According to r2SCAN+rVV10, the reaction Si-O + HBr → Si-Br + H-O of one molecule with one Si-O bond in borophosphosilicate glass with three B and two P to 14 Si (modelled as Si28B6P4O75) (at one 1.62 Å bond picked as typical, with the attacked Si bonded to 4 O, and the leaving O to 2 Si at an angle of 142° to the bond, at the transition state) (remark: the glass is a bond-switching model; the attacked bond doesn't fully break) has an attacked-Si Bader charge of 3.24 e, an atoms-in-molecules (AIM) net charge of the leaving oxygen of -1.56 e, a partial charge (Bader) on the molecule's Br of -0.75 e and a q_Bader(transferred H) of 0.72 e.

According to r2SCAN+rVV10//rev-vdW-DF2, CH3C(CH2)NH2 adsorbed on Al/Cu-terminated θ-CuAl2(101) (remark: the same calculation in rev-vdW-DF2 missed its lab check on binding energies) has a harmonic-oscillator adsorption free energy at 10 Pa, 200 °C of 0.07 eV, a harmonic-oscillator adsorption free energy at 10 Pa, 300 °C of 0.32 eV and a harmonic-oscillator adsorption free energy at 10 Pa, 400 °C of 0.57 eV.

At the ωB97M-V//ωB97X-D3(BJ) level, an intermediate of the gas-phase oxidative addition Ir(C2H4)(acac) + CH4 → IrH(C2H4)(acac)(CH3) (singlet, with both the old and the new bonds; acac: acetylacetonate) (remark: not checked against measurements) shows an enthalpy minus the summed enthalpies of the isolated reactants, all at 298 K of -73.9 kJ mol⁻¹.

According to PBEsol on rescaled r2SCAN geometries, cleavage through a sheet of Cu on Co sites in the (111) plane of CoSi2 in Fm-3m (fluorite-type structure, 2.05 Cu per nm² or 1 per 4 primitive cells of the plane, neutral cell, cut between atomic planes 1.53 Å apart, with Si outermost on both sides) (remark: not checked against measurements) has a change in the work of rigid separation from the pure host value, per copper atom of -0.44 eV, a σ_max of the rigid traction–separation curve (estimated at the r²SCAN peak position) of 28.5 GPa and an estimated change in peak cohesive stress (σ_max − σ_max,pure)/σ_max,pure at the r2SCAN peak-traction opening of -2.1 %.

At the r²SCAN level, Si-site Mg (Mg_{Si}) in NbSi2 (niobium disilicide) in P6222 (chemical potentials bounded by the elemental phases or spontaneous vacancy formation, competing compounds not considered) (remark: not checked against measurements) shows a Mg impurity formation energy in the Nb-rich limit, referenced to bulk Mg of 0.57 eV and a Mg impurity formation energy in the Si-rich limit, referenced to bulk Mg of 1.37 eV.

According to transition-state theory on ωB97M-V//r2SCAN+rVV10, the ligand transfer F* + AlCl2(CH3) → Cl* + AlFCl(CH3), which hands Cl to a top Hf atom (originally bonded to 5 F and 3 O) on fluorinated (-111)-oriented slab of monoclinic HfO2 with 18.3 × 10¹⁴ fluorine atoms per cm² (1.31 nm² supercell) (remark: r2SCAN+rVV10 missed its lab check on barriers; a higher saddle may lie on the way; a lower path may exist; other bonds change too; the barrier may be largely the molecule's release from another site; the products lie above the transition state; the starting site has a lower form; the surface is metastable, as it has a lower form) has a log10 of the pseudo-first-order rate constant in s⁻¹ per free site, from the gas at 1 Torr and 350 °C of -1.6, a base-10 logarithm of the forward rate constant in s⁻¹ at 150 °C, with the adsorbed state as the initial state of -5.3, a base-10 logarithm of the forward rate constant in s⁻¹ at 250 °C, with the adsorbed state as the initial state of -1.9 and a base-10 logarithm of the forward rate constant in s⁻¹ at 350 °C, with the adsorbed state as the initial state of 0.4.

At the r2SCAN+rVV10 on r2SCAN geometries level, Au interstitial in a-HfO2 (q = +1 e, averaged over the simulation cells) (remark: not checked against measurements; a learned potential made the glass; may be too low, as a lower state was found; a lower path may be missing) shows a barrier for 10 Å migration out of its deepest site of 3.12 eV.

At the r²SCAN level, a vacancy–Si defect pair (V_{Ga}–Si_{Ga}) in GaP (gallium monophosphide) (charge -2, Cs symmetry, local vibrational mode: the 2nd highest of 4) shows an isotopic shift Δν in the harmonic approximation (³⁰Si relative to ²⁸Si at the Si atom of the defect) of -7.5 cm⁻¹.

At the scalar-relativistic MP2 level, an isolated neutral Tc–Re atom pair (b = 0 trajectory on the lowest electronic state found, as a function of relative translational energy) (remark: not checked against measurements; lacks spin-orbit coupling, which matters here; far from CCSD(T), as second order isn't enough) shows a minimum interatomic separation R_min in a collision at 10 eV of 1.497 Å.

According to HSE06, Nb on Sn's site next to Zn on Sn's site in rutile SnO2 in P42/mnm (charge 0, spin 1/2, about Cs symmetry, nucleus: Sn with 6 O at 2.01 to 2.08 Å, 4.7 Å from the atom with the most spin) (remark: the isotropic part lacks core polarization) has a smallest-magnitude ¹¹⁹Sn A-tensor principal component of 14.3 MHz, a ¹¹⁹Sn HFC tensor principal value (second largest in magnitude) of 14.4 MHz and an A(¹¹⁹Sn) principal value (largest in magnitude) of 15.3 MHz.

At the HSE06 ΔSCF level, an O atom (bonded to 3 Hf at 2.05 to 2.30 Å; 2.6 Å from the defect's centre; 1.7 Å into the amorphous HfO2 from the interface) at an O vacancy (charge +2; 1.1 Å into the amorphous HfO2 from the interface) in a stack of a-HfO2/a-InGa3Zn2O8 stack (remark: atoms' shifts narrowly missed their lab check; one small model of the interface; includes a wider rearrangement of the stack) shows a core-level shift (CLS) of O 1s from its mean binding energy inside the pristine (defect-free) amorphous HfO2 of 0.63 eV.

According to PBEsol, a (001) superlattice of rock-salt MgO and BeO (2 and 1 cation planes in turn, stress-free, space group Cm, pseudocubic axes a ≤ b, single domain at 0 K and fixed strain) (remark: not checked against measurements; the rock-salt cell is probably only metastable; functionals give different forms of the rock-salt cell; functionals disagree on how polar it is; r2SCAN+rVV10 misses the rise in permittivity seen in real (Be,Mg)O films) has a finite-field dielectric constant along the stacking direction between ±1 MV/cm of 9.17, a field-induced out-of-plane polarization at 1 MV/cm of 0.72 μC/cm² and an energy storage density at 1 MV/cm perpendicular to the layers of 0.36 J/cm³.

According to r²SCAN, dissolved In in VN (vanadium(III) nitride) in P-6m2 (chemical potentials bounded by the elemental phases or spontaneous vacancy formation, competing compounds not considered) (remark: this method missed its lab check; a structure wasn't relaxed in its final electronic state; this route is in doubt) has an equilibrium activation energy for diffusion by the V vacancy mechanism, relative to its most stable site (V-rich limit) of 6.38 eV, an equilibrium E_a for N-vacancy-assisted diffusion from the ground-state site, V-rich of 7.85 eV, an equilibrium E_a for V-vacancy-assisted diffusion from the ground-state site, N-rich of 3.67 eV and an equilibrium activation energy Q for diffusion via N vacancies in the N-rich limit, measured from its lowest-energy site of 15.97 eV.

At the RPBE at r2SCAN's lattice level, interstitial B (B_{i}) in BN (boron nitride) in F-43m (charge -1, Cs but nearly C2v symmetry, local vibrational mode: the 2nd highest of 3, mostly of atoms other than the defect's B) shows a vibrational frequency in the harmonic approximation of 1516 cm⁻¹.

According to HSE06-D3(BJ)//r2SCAN+rVV10, the etch step *OH + *OH → *O + H2O(g) (H2O forming from OH and a neighbouring OH; once the site has reacted with 2 HF) on pristine (10-10) facet of hexagonal wurtzite ZnO (cell area 1.34 nm²) (remark: not checked against measurements; the initial surface may have a lower form) has a reaction energy E_rxn with the separated products as the final state of 2.23 eV and an energy of reaction to the adsorbed products, before desorption of 0.50 eV.

At the r²SCAN level, a S–Al defect pair (S_{Ge}–Al_{Ge}) in Ge (germanium) (net magnetization 0 μB (q = +1), 1 μB (q = 0)) (remark: depends on the cell's size) shows a mass-weighted structural difference ΔQ = (Σ m_i ΔR_i²)^½ between charge states +1 and 0 of 1.04 amu^½ Å and a largest atomic displacement between the +1 and 0 charge states of 0.05 Å.